RaMn(CO3)F2 (P63/m) | r2SCAN+U | energy above the ground-state hull 0.0 meV atom⁻¹ | density ρ 5.79 g cm⁻³ | ΔHf (incl. SOC) -2.704 eV/atom
TlBS2 (#167) | r2SCAN+rVV10 | energy above the ground-state hull 25 meV atom⁻¹ | crystal binding energy relative to isolated atoms 4.23 eV/atom | density ρ 4.84 g cm⁻³ | ΔHf (incl. SOC) -0.493 eV/atom